Simulation summary

Ga on Si's site near the interface of amorphous SiO2 on amorphous InGaZnO4, 1.3 Å into the amorphous SiO2 from interface 1, at a site bonded to 4 O by DFT-HSE06 (remark: one site in one model) -> total spin magnetic moment (q = 0) 1 Bohr magnetons, closest-neighbor bond length of the Ga atom, to O, charge state 0 1.770 Å, q$_{IAO}$(Ga), charge state 0 1.14 e, largest atomic Hirshfeld spin population, on O, charge state 0 0.53 Bohr magnetons
loss of one H atom from adsorbed CH$_{3}$CH$_{2}$I to the Ru(0001) surface, leaving CH$_{3}$CHI* and H*, at an oxygen precoverage of 9.8 atoms per nm², slab cell with a surface area of 1.02 nm² by RPBE//rev-vdW-DF2 (remark: not checked against measurements) -> Δ$_{r}$E for separately adsorbed species 1.07 eV
α-cristobalite SiO2(101) with 4.9 single silanols per nm², reaction O-H* + Al(NMe2)3 → O-Al(NMe2)2* + HNMe2 (first ligand exchange), 1.63 nm² cell by HSE06-D3(BJ)//r2SCAN+rVV10 (remark: r2SCAN+rVV10 missed its lab check on barriers; no saddle was found; the barrier from the intact adsorbed state is unknown; the path ends above the lowest product, and the step's own rise may be far lower) -> largest energy rise from any state to any later state along the reaction coordinate, including product desorption 1.78 eV
a-InGaZnO (In:Ga:Zn = 1:2:1), O atom (bonded to 2 Ga and 1 Zn; 2.79 Å from the defect) at an O vacancy holding one H (charge -1; as H on metal; the missing O was bonded to 1 In and 2 Ga; nearest metals Ga at 1.7 Å, Ga at 2.1 Å, Ga at 2.5 Å, In at 3.2 Å and In at 3.4 Å) by DFT-r2SCAN (remark: such values missed their lab check; a learned potential made the glass; metals trap two of the electrons, and in HSE06 such forms are almost never as stable as charge +1; includes a lasting rearrangement of the glass) -> ¹⁷O C_Q 5.53 MHz, η$_{Q}$ 0.57
breaking of the Si-N bond by F⁻(aq) in silicon nitride modeled as the cluster SiF$_{3}$-NHSiH$_{3}$, microsolvated by 4 extra waters, 1 mol/L etchant, associative route by LC-ωPBE-D3(BJ)/SMD//B3LYP-D4 (remark: this method missed its lab check; ωB97M-V's Si-N barriers are far below those from measured etch rates) -> Gibbs free energy of activation ΔG‡ at 25 °C for the greatest climb from the reactants or any previously reached minimum 39.3 kJ mol⁻¹, decadic logarithm of the Eyring–Polanyi rate per bond in s⁻¹ at 25 °C with etchant at 1 mol dm⁻³ 5.9
Ni(EtCp)2 adsorbed on Al/Ni-terminated NiAl(110) precovered with 1.8 CH3CH(CH2)CH3 per nm², slab cell with a surface area of 1.64 nm² by RPBE//rev-vdW-DF2 (remark: the same calculation in rev-vdW-DF2 missed its lab check on clean surfaces) -> E$_{ads}$ (negative if bound) 0.29 eV
an SnS-type monolayer of Sn2SeTe (Sn and Se above, Sn and Te below), in a form that is relaxed from a start with the two planes slid opposite ways, and the metals close together between the chalcogens, on the polar form's lattice by DFT (LDA) (remark: not checked against measurements) -> energy measured from that of the polar phase 198.57 meV per 4-atom cell
single Nb atom adsorbed at an A-type, square-microfaceted step of Pt(111) by r2SCAN+rVV10 (remark: this method missed its lab check on barriers; the adatom is metastable, as it's lower once it enters or rearranges the surface; the program warned about an electronic state; the slab's magnetism may be an artefact) -> diffusion barrier for hopping along the lower step edge 0.970 eV, activation energy for hopping down over the step edge, starting at the upper edge 1.170 eV, E$_{ex}$ for descent of the step (from the upper edge) 0.009 eV
Ti atom dissolved interstitially in amorphous Si$_{4}$O$_{5}$N$_{2}$, energetically preferred site of each cell, arithmetic mean over cells by DD-PBE0 on r2SCAN geometries (remark: not checked against measurements; a learned potential made the glass; charge or spin leaves the guest in some cells; an electronic state is unsure) -> (3+/2+) triple donor level above the valence band 1.80 eV, (2+/1+) double donor level above the valence band 3.33 eV
SiMe3(OH) adsorbed on bare monoclinic ZrO2(-111), coverage 0.75 per nm², reacted: split into SiC3H9O (on Zr) and H (on O), 1 O-H bond opened by HSE06-D3//r2SCAN+rVV10 (remark: not checked against measurements; other products may be lower) -> reactive adsorption energy from the gas (negative if exothermic) -2.26 eV
the gas-phase silylation NbBr5 + Si2Cl6 → Nb(SiCl3)Br4 + SiBrCl3 by transition-state theory with Eckart tunneling on ωB97M-V//ωB97X-D3(BJ) (remark: not checked against measurements) -> log10 per-collision reaction probability (HPL, 100 °C) -31.3, log10 per-collision reaction probability (HPL, 200 °C) -26.1, log10 per-collision reaction probability (HPL, 300 °C) -22.7, log10 per-collision reaction probability (HPL, 400 °C) -20.3
wet-etch cleavage of the Si-C bond of SiF$_{3}$-C$_{2}$H$_{5}$ by F⁻ in water (cluster stand-in for an as-deposited or plasma-exposed low-k film), microsolvated by 3 extra waters, 1 mol/L etchant, associative route by ωB97M-V/SMD//B3LYP-D4 (remark: this method missed its lab check) -> Gibbs free energy barrier at 25 °C (largest rise from the reactants or any preceding minimum, including off-path minima) 126.6 kJ mol⁻¹, decadic logarithm of the Eyring–Polanyi rate per bond in s⁻¹ at 25 °C with etchant at 1 mol dm⁻³ -9.4, log k$_{2}$ (Eyring, per bond, k$_{2}$ in M⁻¹ s⁻¹, 25 °C, infinite dilution) -8.7
SiHCl2 adsorbed on Ni/Si-terminated NiSi(111) precovered with 1.9 Me-amd per nm², 1.54 nm² cell, Me-amd: N,N'-dimethylacetamidinate by rev-vdW-DF2 (remark: the layer rearranges into a higher form than its reference, and a lower one may exist; the search may have missed a lower arrangement of the layer) -> net atoms-in-molecules (AIM) charge of the adsorbate -0.46 e, work-function difference between the surface with and without the adsorbate -0.04 eV, highest harmonic vibrational frequency of the adsorbate 2126 cm⁻¹
Si, nearest-neighbor $\mathrm{Mn_{i}}$–$\mathrm{Ga_{Si}}$ pair, charge 0, spin 2, about Cs symmetry, nucleus: Si with 4 Si at 2.36 to 2.42 Å and 1 Mn at 2.74 Å, 2.74 Å from the atom with the most spin by PBEsol on HSE06 geometries -> site spin magnetisation (Voronoi-cell integration) 0.040 electrons
GaN, nearest-neighbor $\mathrm{Sn_{Ga}}$–$\mathrm{Cd_{Ga}}$ pair, lowest-energy structure taken separately for each charge by HSEsol (remark: not checked against measurements) -> relaxation volume for q = +1, E$_{F}$ at the VBM 14.7 Å^3, relaxation volume of the defect with charge +1, electron chemical potential at the CBM 20.6 Å^3, ∂E^f/∂ε$_{biax}$, (001) plane, tensile ε > 0, q = +1, E$_{F}$ = VBM -381 meV/%, lowest slope of formation energy vs. tensile strain among defect orientations, uniaxial stress along [100], charge +1, Fermi level at the valence band maximum -132 meV/%, strain coefficient of the formation energy (tension positive) for uniaxial loading along [100] with free lateral relaxation, most positive over orientations, charge +1, Fermi level at E$_{V}$ -125 meV/%
alpha-Al2O3 (R-3c), La on Al's site next to La on Al's site, charge +1, spin 1/2, about C1 symmetry, nucleus: La with 10 O at 2.15 to 3.01 Å, part of the defect, 4.11 Å from the atom with the most spin by DFT-HSE06 (remark: the isotropic part lacks core polarization) -> ¹³⁹La A-tensor principal component (smallest in magnitude) -9.56 MHz, intermediate-magnitude principal value of the ¹³⁹La hyperfine tensor -10.1 MHz, principal ¹³⁹La hyperfine coupling of largest magnitude 148 MHz
bare monoclinic HfO2(-111), surface O atom (bonded to 2 Hf, and to Zr of the adsorbate; 0.1 Å above the adsorbate-free surface's top heavy atom) beside the adsorbed product of the step ZrCl4 → ZrCl3* + Cl*, coverage 0.76 per nm² by PBEsol ΔSCF on r2SCAN+rVV10 geometries (remark: its lab check passed, but had no case like this; the product may have lower forms) -> binding energy E$_{b}$ of the oxygen 1s level with respect to the vacuum level of the surface without adsorbates (calibrated to one measured line) 535.86 eV, ΔBE(O 1s) vs. the substrate peak 0.21 eV
first intermediate on the HF$_{2}$⁻ route, with NH$_{4}$⁺, for aqueous cleavage of the Al–N bond of Al(OH)$_{2}$(H$_{2}$O)–NHAl(OH)$_{2}$(H$_{2}$O) (cluster model of AlN), 3 further explicit waters, etchant at 1 mol/L, its parts already together, a path on which the metal first binds the new group; at this point: with the bond whole and a new group other than water on the metal by ωB97M-V/SMD//B3LYP-D4 -> Wiberg bond index of the Al–N bond to the leaving group 0.40
paraguanajuatite (Bi$_{2}$Se$_{3}$), point defect $\mathrm{As_{Se}}$, 6c Wyckoff site, 3 Bi neighbors, mean distance 2.85 Å by DFT-HSE06 (remark: a further charge may be stable; a charge may not be stable; this method missed its lab check) -> highest stable charge state 5 e, lowest charge state that is stable -1 e
SrF2(111), ligand transfer F* + AlCl(CH3)2 → CH3* + AlFCl(CH3), which hands CH3 to a top Sr atom (originally bonded to 7 F), 1.29 nm² cell by HSE06-D3(BJ)//r2SCAN+rVV10 (remark: not checked against measurements) -> energy of adsorption before the reaction step (negative if bound) -2.11 eV, net reaction energy including product desorption, relative to the separated reactants 1.18 eV, energy of the adsorbed product state with respect to the separated reactants -1.06 eV, desorption energy (E$_{des}$) of the gas-phase product 2.24 eV
NH$_{4}$⁺-assisted cleavage by F⁻ of the Si–Ge bond in a SiH$_{3}$-GeH$_{3}$ cluster representing SiGe in water, 3 more waters included explicitly, 1 mol dm⁻³ etchant with its components already associated, proceeds associatively by r2SCAN-D4/SMD//B3LYP-D4 (remark: this method missed its lab check) -> Gibbs free energy change from the separated reactants to the product complex at 25 °C -13.4 kJ mol⁻¹
Hf$_{0.5}$Zr$_{0.5}$O$_{2}$:Sc (Pca2₁, 12.5% cation-site substitution, 3.12% of O sites vacant for charge balance), +2% biaxially strained (111) film, disorder represented by a single Hf$_{14}$Zr$_{14}$Sc$_{4}$O$_{62}$ SQS, concerted polarization flip along the tetragonal pathway by DFT-r2SCAN (remark: the same calculation in r2SCAN+rVV10 missed its lab check; the polar phase is strongly distorted; real films switch at far lower fields) -> intrinsic E$_{c}$ from the steepest slope of the path (forward) 3.9 MV/cm, E$_{c}$,int from the path's maximum slope, backward direction 3.4 MV/cm
Sn_2 cluster on clean Si-Co-Si-trilayer-terminated CoSi$_{2}$(111), most stable configuration found, no reaction with the surface by r2SCAN+rVV10 (remark: this method missed its lab check) -> cluster binding energy per atom vs. separated adatoms on the surface (positive = bound) -0.62 eV, E$_{detach}$ (one atom to an isolated adatom) -1.25 eV, per-atom atomization energy of the supported cluster, to free atoms and the bare surface 4.00 eV
reaction [Hg(C$_{3}$H$_{4}$N$_{2}$)(H$_{2}$O)$_{5}$]²⁺ ⇌ [Hg(C$_{3}$H$_{4}$N$_{2}$)(OH)(H$_{2}$O)$_{2}$]⁺ + 2 H$_{2}$O + H⁺ in aqueous solution, ligand, in any protonation state: imidazole by PBE0-D3(BJ)/SMD//B3LYP-D4 with 12 explicit outer waters (remark: the same calculation in ωB97M-V/SMD missed its lab check; the method's mean absolute error on like measurements is 2.2 log units) -> acid dissociation constant (pKa) at 25 °C -0.7